First-principles data

Crystal	Symmetry	Case	Theory	Remark	Result
In7Sn3 intermetallic	P6_3mc, #186	-	DFT-HSE06	-	density of states within about 0.4 eV of the Fermi level 0.468 states/eV per atom
HfZrTa2Si2	I4mm	(100) surface, 5.7 Å film	r2SCAN+SOC	-	density of states within about 0.2 eV of the Fermi level 1.027 states/eV per atom
nickel germanide (NiGe2)	Fm-3m, #225	-	DFT-r2SCAN	-	density of states within about 0.4 eV of the Fermi level 0.354 states/eV per atom
AsS2	-	neutral missing S atom (v_S) (next to 2 As) in a sheet, 30-atom simulation cell	DFT-r2SCAN	doubtful	ionization energy 5.67 eV
Mg6In2Ga intermetallic	P-62m, #189	(10-10) surface plane, thickness t = 20.8 Å	DFT (LDA)	-	calculated band gap 0.00 eV
strontium calcium aluminum oxide (Sr3CaAl4O10)	P1, #1	-	DFT-r2SCAN	-	volume 12.3 Å³/atom
tantalum ruthenium germanide (TaRu3Ge2)	-	(101)-oriented slab, thickness ≈ 11 Å, indices referred to the ordered cell, Ni substituted for the outermost Ru	DFT-PBEsol	-	mean distance to the nearest neighbour 2.519 Å; height between the outermost atoms 10.63 Å; distance from a replaced site to the nearest atom of the rest of the film 2.386 Å
Ge7Si7C2	P1, #1	O-on-C substitution (O_C) (next to 4 Si), 1-in-4 replacement	B3LYP	doubtful	calculated widest gap near the Fermi level 0.361 eV; calculated gap between filled and empty levels 0.361 eV
titanium cobalt selenide (Ti6CoSe2)	P-62m, #189	-	SevenNet-l3i5 (machine-learned potential)	-	bulk modulus 99 GPa
HfPtAl intermetallic	P-62m, #189	-	DFT-PBEsol	-	energy of formation -1.04 eV/atom
neptunium palladium silicide (NpPd2Si2)	I4/mmm, #139	(100) surface plane, thickness t = 6.0 Å	PET-OMat-S (machine-learned potential)	not the ground state	surface energy 1.48 J/m2
RuNi2Ga3	P4/mmm	Au substituting for Ni, 1 in 8	DFT-PBEsol	-	density of states within about 0.4 eV of the Fermi level 0.435 states/eV per atom